RuO₄ on unpassivated, bare Ti(0001), coverage 0.84 per nm², intact; r2SCAN+rVV10 (remark: this method missed its lab check; partly dissociated, with a bond stretched by over 18%; the slab's magnetism is unchecked; the slab's magnetism is probably much exaggerated; at best metastable, as a reacted form is lower in r2SCAN+rVV10); adsorption energy (negative if bound) -11.90 eV
RhCl(CO)₂ adsorbed on the Rh(100) surface; optB88-vdW//rev-vdW-DF2 (remark: the same calculation in rev-vdW-DF2 missed its lab check; some starts fell apart, so it may be short-lived); adsorption energy (negative if bound) -3.98 eV; formation energy (against Rh(s), CH4(g), H2O(g), HCl(g) and H2(g)) 0.81 eV
CO on mono-Br-terminated Si(100)-(2×1), both dimer atoms carrying one Br each, coverage 0.85 per nm², intact; HSE06-D3//r2SCAN+rVV10 (remark: not checked against measurements); adsorption energy (negative if bound) -0.13 eV
HCHO adsorbed on Mo(110) precovered with 2.9 (CH3)3CN per nm², 1.75 nm² cell; rev-vdW-DF2 (remark: this method missed its lab check on clean surfaces); adsorption energy (negative if bound) -2.16 eV
CH₂CNH on the Al-terminated (100) surface of NiAl; rev-vdW-DF2 (remark: this method missed its lab check); adsorption energy (negative if bound) -3.41 eV; formation energy (against CH4(g), NH3(g) and H2(g)) 0.89 eV
N₂ on the Al-terminated (101̄1) surface of Ni₂Al₃; RPBE//rev-vdW-DF2 (remark: the same calculation in rev-vdW-DF2 missed its lab check); adsorption energy (negative if bound) -0.41 eV; formation energy (against NH3(g) and H2(g)) 1.20 eV
TaF5 adsorbed on Al-terminated Al3Ta(110) precovered with 2.9 I per nm², 1.4 nm² cell; RPBE//rev-vdW-DF2 (remark: the same calculation in rev-vdW-DF2 missed its lab check on clean surfaces; an adsorbed state may be short-lived); adsorption energy (negative if bound) -0.65 eV; change in adsorption energy from the clean surface (positive if weaker) 0.23 eV
O₃ on anatase TiO₂(001) after fluorination, bearing 4.7 terminal F per square nanometre, coverage 0.78 per nm², intact; RPBE-D3//r2SCAN+rVV10 (remark: not checked against measurements; the real surface's reconstruction is left out); adsorption energy (negative if bound) -0.11 eV